Simulation summary

* clean (110) surface of molybdenum, dichlorobis(cyclopentadienyl)hafnium adsorbed, 1.12 nm² cell: transition-state theory on optB88-vdW//r²SCAN+rVV10 (remark: not checked against measurements) E<sub>a</sub>(molecular desorption, 250 °C) in the Arrhenius rate law 2.00 eV, log10 of the first-order rate constant for molecular desorption in s⁻¹ at 150 °C -5.7, log10 of the first-order rate constant for molecular desorption in s⁻¹ at 250 °C -1.1, log10 of the first-order rate constant for molecular desorption in s⁻¹ at 350 °C 2.0, log10 of the first-order rate constant for molecular desorption in s⁻¹ at 450 °C 4.2
* methyl-functionalized amorphous SiO<sub>2</sub> (model of SiOCH) with 2.8 Si-CH<sub>3</sub>/nm² and 1.4 OH/nm², ethanol adsorbed, 1.45 nm² cell: transition-state theory on r²SCAN+rVV10 (remark: not checked against measurements; one patch of a glass that a learned potential made; the slab may have a lower form) E<sub>a</sub>(molecular desorption, 250 °C) in the Arrhenius rate law 0.66 eV, log10(ν<sub>des</sub> / s⁻¹) for desorption of the intact molecule at 250 °C 16.5, log10 of the first-order rate constant for molecular desorption in s⁻¹ at 150 °C 8.6, log10 of the first-order rate constant for molecular desorption in s⁻¹ at 250 °C 10.2, log10 of the first-order rate constant for molecular desorption in s⁻¹ at 350 °C 11.2, log10 of the first-order rate constant for molecular desorption in s⁻¹ at 450 °C 11.9
* amorphous Al2O3 with 7.2 OH per nm², pyrrole adsorbed, 1.11 nm² cell: transition-state theory on r²SCAN+rVV10 (remark: not checked against measurements; includes a surface proton's move; one patch of a glass that a learned potential made; the slab has a lower form) E<sub>a</sub>(molecular desorption, 250 °C) in the Arrhenius rate law 0.88 eV, log10(ν<sub>des</sub> / s⁻¹) for desorption of the intact molecule at 250 °C 16.6, log10 of the first-order rate constant for molecular desorption in s⁻¹ at 150 °C 6.1, log10 of the first-order rate constant for molecular desorption in s⁻¹ at 250 °C 8.1, log10 of the first-order rate constant for molecular desorption in s⁻¹ at 350 °C 9.5, log10 of the first-order rate constant for molecular desorption in s⁻¹ at 450 °C 10.4
* amorphous Si3N4 with 4.3 NH2 and 4.3 NH per nm², butanal adsorbed, 1.16 nm² cell: transition-state theory on HSE06-D3(BJ)//r²SCAN+rVV10 (remark: not checked against measurements; one patch of a glass that a learned potential made; the slab has a lower form) E<sub>a</sub>(molecular desorption, 250 °C) in the Arrhenius rate law 0.62 eV, log10 of the first-order rate constant for molecular desorption in s⁻¹ at 150 °C 9.5, log10 of the first-order rate constant for molecular desorption in s⁻¹ at 250 °C 11.0, log10 of the first-order rate constant for molecular desorption in s⁻¹ at 350 °C 11.9, log10 of the first-order rate constant for molecular desorption in s⁻¹ at 450 °C 12.6
* bare W(110), 2,2,6,6-tetramethyl-3,5-heptanedione (enol) adsorbed, 1.48 nm² cell: transition-state theory on rev-vdW-DF2//r²SCAN+rVV10 (remark: this method missed its lab check on desorption) E<sub>a</sub>(molecular desorption, 250 °C) in the Arrhenius rate law 2.75 eV, log10 of the first-order rate constant for molecular desorption in s⁻¹ at 150 °C -12.2, log10 of the first-order rate constant for molecular desorption in s⁻¹ at 250 °C -5.9, log10 of the first-order rate constant for molecular desorption in s⁻¹ at 350 °C -1.7, log10 of the first-order rate constant for molecular desorption in s⁻¹ at 450 °C 1.4
* hydroxylated m-ZrO<sub>2</sub>(-111) with 4.5 bridging OH/nm², H2O adsorbed on a full inhibitor layer of aniline (bound by aniline + OH* → C6H6N* + H2O; 2.3 per nm²), 1.33 nm² cell: transition-state theory on optB88-vdW//r²SCAN+rVV10 (remark: r2SCAN+rVV10 missed its lab check on layers' densities and losses) E<sub>a</sub>(molecular desorption, 250 °C) in the Arrhenius rate law 0.76 eV, log10 of the first-order rate constant for molecular desorption in s⁻¹ at 150 °C 7.2, log10 of the first-order rate constant for molecular desorption in s⁻¹ at 250 °C 8.9, log10 of the first-order rate constant for molecular desorption in s⁻¹ at 350 °C 10.1, log10 of the first-order rate constant for molecular desorption in s⁻¹ at 450 °C 10.9
* amorphous TiO<sub>2</sub> with 4.1×10¹⁴ OH/cm², pyridine adsorbed, 1.46 nm² cell: transition-state theory on rev-vdW-DF2//r²SCAN+rVV10 (remark: not checked against measurements; one patch of a glass that a learned potential made) E<sub>a</sub>(molecular desorption, 250 °C) in the Arrhenius rate law 1.09 eV, log10 of the first-order rate constant for molecular desorption in s⁻¹ at 150 °C 4.1, log10 of the first-order rate constant for molecular desorption in s⁻¹ at 250 °C 6.6, log10 of the first-order rate constant for molecular desorption in s⁻¹ at 350 °C 8.3, log10 of the first-order rate constant for molecular desorption in s⁻¹ at 450 °C 9.5
* Cu<sub>2</sub>O(100) with 5.6 bridging OH/nm² (model of native copper oxide), trimethoxy(propyl)silane adsorbed, 1.43 nm² cell: transition-state theory on HSE06-D3(BJ)//r²SCAN+rVV10 (remark: not checked against measurements) E<sub>a</sub>(molecular desorption, 250 °C) in the Arrhenius rate law 1.09 eV, log10 of the first-order rate constant for molecular desorption in s⁻¹ at 150 °C 6.4, log10 of the first-order rate constant for molecular desorption in s⁻¹ at 250 °C 8.9, log10 of the first-order rate constant for molecular desorption in s⁻¹ at 350 °C 10.6, log10 of the first-order rate constant for molecular desorption in s⁻¹ at 450 °C 11.7
* clean (111) surface of copper, pentakis(dimethylamido)tantalum adsorbed on a full inhibitor layer of acetylacetone (enol) (bound by Hacac → C5H7O2* + ½ H2; 2.7 per nm²), less one molecule per cell,, 1.48 nm² cell: transition-state theory on optB88-vdW//r²SCAN+rVV10 (remark: not checked against measurements; with estimated vibrations) E<sub>a</sub>(molecular desorption, 250 °C) in the Arrhenius rate law 1.09 eV, log10 of the first-order rate constant for molecular desorption in s⁻¹ at 150 °C 6.7, log10 of the first-order rate constant for molecular desorption in s⁻¹ at 250 °C 9.2, log10 of the first-order rate constant for molecular desorption in s⁻¹ at 350 °C 10.8
* amorphous HfO<sub>2</sub> with 6.7×10¹⁴ OH/cm², (cyclopentadienyl)trimethoxohafnium adsorbed on a full inhibitor layer of bis(dimethylamino)dimethylsilane (bound by SiMe2(NMe2)2 + H* → SiC4H12N* + C2H7N; 1.7 per nm²), 1.19 nm² cell: transition-state theory on r²SCAN+rVV10 (remark: not checked against measurements; one patch of a glass that a learned potential made; with estimated vibrations) E<sub>a</sub>(molecular desorption, 250 °C) in the Arrhenius rate law 0.74 eV, log10(ν<sub>des</sub> / s⁻¹) for desorption of the intact molecule at 250 °C 18.3, log10 of the first-order rate constant for molecular desorption in s⁻¹ at 150 °C 9.5, log10 of the first-order rate constant for molecular desorption in s⁻¹ at 250 °C 11.2, log10 of the first-order rate constant for molecular desorption in s⁻¹ at 350 °C 12.3
* clean (0001) surface of ruthenium, tetrakis(tert-butoxo)hafnium adsorbed on a full inhibitor layer of bis(dimethylamino)dimethylsilane (bound by SiMe2(NMe2)2 → SiC6H17N2* + ½ H2; 1.9 per nm²), less one molecule per cell,, 1.57 nm² cell: transition-state theory on rev-vdW-DF2//r²SCAN+rVV10 (remark: not checked against measurements; with estimated vibrations) E<sub>a</sub>(molecular desorption, 250 °C) in the Arrhenius rate law 1.08 eV, log10 of the first-order rate constant for molecular desorption in s⁻¹ at 150 °C 7.9, log10 of the first-order rate constant for molecular desorption in s⁻¹ at 250 °C 10.4, log10 of the first-order rate constant for molecular desorption in s⁻¹ at 350 °C 12.1
* TiN(111), with a full layer of NH in the places of the next N, MoCl5 adsorbed, 0.93 nm² cell: transition-state theory on optB88-vdW//r²SCAN+rVV10 (remark: not checked against measurements; crowded by its periodic images; the adsorbed molecule is an ion) E<sub>a</sub>(molecular desorption, 250 °C) in the Arrhenius rate law 2.01 eV, log10 of the first-order rate constant for molecular desorption in s⁻¹ at 150 °C -7.2, log10 of the first-order rate constant for molecular desorption in s⁻¹ at 250 °C -2.5, log10 of the first-order rate constant for molecular desorption in s⁻¹ at 350 °C 0.6, log10 of the first-order rate constant for molecular desorption in s⁻¹ at 450 °C 2.8
* OH-terminated a-WO<sub>3</sub> (4.1 OH/nm²) as a model for tungsten native oxide, Mo(CO)6 adsorbed, 1.46 nm² cell: transition-state theory on r²SCAN+rVV10 (remark: not checked against measurements; one patch of a glass that a learned potential made) E<sub>a</sub>(molecular desorption, 250 °C) in the Arrhenius rate law 0.51 eV, log10(ν<sub>des</sub> / s⁻¹) for desorption of the intact molecule at 250 °C 16.7, log10 of the first-order rate constant for molecular desorption in s⁻¹ at 150 °C 10.6, log10 of the first-order rate constant for molecular desorption in s⁻¹ at 250 °C 11.8, log10 of the first-order rate constant for molecular desorption in s⁻¹ at 350 °C 12.6, log10 of the first-order rate constant for molecular desorption in s⁻¹ at 450 °C 13.1